Simulation summary

GaPTeS$_3$ (space group P1, #1) was studied in r2SCAN+SOC, where its valence spin splitting equals 6 meV, its valence spin splitting coefficient α equals 0.17 eV Å, its conduction spin splitting equals 6 meV and its conduction spin splitting coefficient α equals 0.20 eV Å.

Within r2SCAN+SOC, Cs$_8$As$_2$Se (space group Immm, #71) is found to have a valence spin splitting of 0.00 meV, a valence spin splitting coefficient α of 0.00 eV Å, a conduction spin splitting of 0.00 meV and a conduction spin splitting coefficient α of 0.00 eV Å.

BAsSe4 (space group I-4) was studied in r2SCAN+SOC, where its valence spin splitting equals 28 meV, its valence spin splitting coefficient α equals 0.39 eV Å and its conduction spin splitting equals 0.00 meV.

Within r2SCAN+SOC, TiLa$_2$CaO$_6$ (space group P2$_1$/c, #14) is found to have a valence spin splitting of 0.00 meV, a valence spin splitting coefficient α of 0.00 eV Å, a conduction spin splitting of 0.00 meV and a conduction spin splitting coefficient α of 0.00 eV Å.

Within r2SCAN+SOC, Ba2CdWO6 (space group C2/m) is found to have a valence spin splitting of 0.00 meV, a valence spin splitting coefficient α of 0.00 eV Å, a conduction spin splitting of 0.00 meV and a conduction spin splitting coefficient α of 0.00 eV Å.

Rb$_3$ScP$_2$O$_8$ (space group P$\bar{3}$m1, #164) was studied in r2SCAN+SOC, where its valence spin splitting equals 0.00 meV, its valence spin splitting coefficient α equals 0.00 eV Å, its conduction spin splitting equals 0.00 meV and its conduction spin splitting coefficient α equals 0.00 eV Å.

Within r2SCAN+SOC, Pd$_2$Tl$_2$O$_7$ (space group Fd$\bar{3}$m, #227) is found to have a valence spin splitting of 0.00 meV, a valence spin splitting coefficient α of 0.00 eV Å, a conduction spin splitting of 0.00 meV and a conduction spin splitting coefficient α of 0.00 eV Å.

C$_4$H$_{18}$N$_2$O$_9$P$_2$ (space group P$\bar{1}$, #2) was studied in r2SCAN+SOC, where its valence spin splitting equals 0.00 meV, its valence spin splitting coefficient α equals 0.00 eV Å, its conduction spin splitting equals 0.00 meV and its conduction spin splitting coefficient α equals 0.00 eV Å.

GaBiBaO$_4$ (space group P2$_1$/m, #11) was studied in r2SCAN+SOC, where its valence spin splitting equals 0.00 meV, its valence spin splitting coefficient α equals 0.00 eV Å, its conduction spin splitting equals 0.00 meV and its conduction spin splitting coefficient α equals 0.00 eV Å.

CsLiTiS3 (space group Cmcm) was studied in r2SCAN+SOC, where its valence spin splitting equals 0.00 meV, its valence spin splitting coefficient α equals 0.00 eV Å, its conduction spin splitting equals 0.00 meV and its conduction spin splitting coefficient α equals 0.00 eV Å.

Within r2SCAN+SOC, GaZnIrTi (space group F$\bar{4}$3m, #216) is found to have a valence spin splitting of 0.00 meV, a conduction spin splitting of 0.00 meV and a conduction spin splitting coefficient α of 0.05 eV Å.

MgNa$_6$F$_8$ (space group Fm$\bar{3}$m, #225) was studied in r2SCAN+SOC, where its valence spin splitting equals 0.00 meV, its valence spin splitting coefficient α equals 0.00 eV Å, its conduction spin splitting equals 0.00 meV and its conduction spin splitting coefficient α equals 0.00 eV Å.

ZrGeTeSe3 (space group Cmc21) was studied in r2SCAN+SOC, where its valence spin splitting equals 120 meV, its valence spin splitting coefficient α equals 1.3 eV Å and its conduction spin splitting equals 0.00 meV.

Within r2SCAN+SOC, K2CeW3O12 (space group R-3m) is found to have a valence spin splitting of 0.00 meV, a valence spin splitting coefficient α of 0.00 eV Å, a conduction spin splitting of 0.00 meV and a conduction spin splitting coefficient α of 0.00 eV Å.

Within r2SCAN+SOC, C$_{13}$H$_{15}$NO$_4$S (space group P2$_1$, #4) is found to have a valence spin splitting of 0.00 meV and a conduction spin splitting of 0.00 meV.

TiRh$_2$Sr$_4$O$_9$ (space group P321, #150) was studied in r2SCAN+SOC, where its valence spin splitting equals 0.00 meV and its conduction spin splitting equals 0.00 meV.

Within r2SCAN+SOC, NZP-type KHf$_2$P$_3$O$_{12}$ is found to have a valence spin splitting of 0.00 meV, a valence spin splitting coefficient α of 0.00 eV Å, a conduction spin splitting of 0.00 meV and a conduction spin splitting coefficient α of 0.00 eV Å.

Within r2SCAN+SOC, C13H18O6 (space group C2) is found to have a valence spin splitting of 0.00 meV and a conduction spin splitting of 0.00 meV.

Within r2SCAN+SOC, BiSr$_3$O$_3$Cl$_3$ (space group Pnma, #62) is found to have a valence spin splitting of 0.00 meV, a valence spin splitting coefficient α of 0.00 eV Å, a conduction spin splitting of 0.00 meV and a conduction spin splitting coefficient α of 0.00 eV Å.

Bi$_6$Sr$_4$Se$_{13}$ (space group P2$_1$/m, #11) was studied in r2SCAN+SOC, where its valence spin splitting equals 0.00 meV, its valence spin splitting coefficient α equals 0.00 eV Å, its conduction spin splitting equals 0.00 meV and its conduction spin splitting coefficient α equals 0.00 eV Å.

Within r2SCAN+SOC, LaAgKCl$_5$ (space group C2/c, #15) is found to have a valence spin splitting of 0.00 meV, a valence spin splitting coefficient α of 0.00 eV Å, a conduction spin splitting of 0.00 meV and a conduction spin splitting coefficient α of 0.00 eV Å.

Within r2SCAN+SOC, C13H13ClN4O6 (space group P-1) is found to have a valence spin splitting of 0.00 meV, a valence spin splitting coefficient α of 0.00 eV Å, a conduction spin splitting of 0.00 meV and a conduction spin splitting coefficient α of 0.00 eV Å.

Within r2SCAN+SOC, C$_{12}$H$_9$BrClN$_3$O$_3$ (space group Cc, #9) is found to have a valence spin splitting of 0.00 meV and a conduction spin splitting of 0.00 meV.

Hg$_2$MgF$_6$ (space group P4$_2$/mnm, #136) was studied in r2SCAN+SOC, where its valence spin splitting equals 0.00 meV, its valence spin splitting coefficient α equals 0.00 eV Å, its conduction spin splitting equals 0.00 meV and its conduction spin splitting coefficient α equals 0.00 eV Å.